C_Si-Fe_i in Si (spin-polarized, total moment 3 μB at charge state +1 and 2 μB at charge state 0, not the lowest-energy structure but a metastable one at charge state +1) was studied in HISS (remark: the pair isn't bound at some charges; such values missed their lab check), where its emission width at 0 K (electron capture at charge +1) equals 0.14 eV and its emission width at 0 K (hole capture at charge 0) equals 0.15 eV.
A Ni_Pt center in Al2Pt [Fm-3m] was studied in RPBE on r²SCAN geometries (remark: not checked against measurements), where its solution energy (against bulk Ni and bulk Pt) equals 1.41 eV.
The reaction O-ZnMe* + H2O → O-Zn(OH)* + CH4 (co-reactant's ligand exchange; following O-H* + ZnMe2 → O-ZnMe* + CH4; the grafted Zn is bonded to one O and one OH of the surface) on hydroxylated rutile SnO2(110) with 4.7 terminal OH and 4.7 bridging OH per nm² (1.29 nm² simulation cell) was studied in rev-vdW-DF2//r²SCAN+rVV10 (remark: r2SCAN+rVV10 missed its lab check on barriers; sensitive to the slab's thickness), where its activation barrier (from the adsorbed state) equals 1.12 eV and its transition-state energy (relative to the separated reactants) equals 0.41 eV.
Within LAK on r²SCAN geometries, an O atom (bonded to 2 In and 1 Zn; to 2 In, 1 Ga and 1 Zn without the defect; 3.43 Å from the defect) at interstitial H (charge -1; as H on metal; nearest metals Ga at 1.6 Å, In at 2.3 Å, Zn at 2.7 Å, In at 2.8 Å and In at 3.3 Å) in amorphous In-Ga-Zn oxide (In:Ga:Zn = 3:2:1) (remark: such values missed their lab check; a learned potential made the glass; usually not the lowest form at this charge) is found to have a quadrupole coupling C_Q of ¹⁷O of 3.37 MHz.